Calculated properties

monoclinic ZrO2, Tc_Zr defect, charge 0, spin 3/2, about C1 symmetry, nucleus: Zr with 7 O at 2.05 to 2.26 Å, 3.19 Å from the atom with the most spin / HSE06 (remark: hardly checked against measurements for such a metal; the isotropic part is numerically unsure by about 3 MHz; the isotropic part lacks core polarization) / smallest-magnitude principal value of the ⁹¹Zr hyperfine tensor -5.71 MHz / intermediate-magnitude principal value of the ⁹¹Zr hyperfine tensor -6.23 MHz / ⁹¹Zr hyperfine interaction tensor eigenvalue of greatest magnitude -7.78 MHz